DFT results

| Formula | Symmetry | Functional | Remark | Energy relative to the composition-weighted average of Au3Ag and Cd3Ag in their Cmmm forms [meV per atom] |
|---|---|---|---|---|
| intermetallic Cd3Au3Ag2 | C2/m, monoclinic | PBEsol | doubtful: two programs disagree under PBEsol | -115.6 |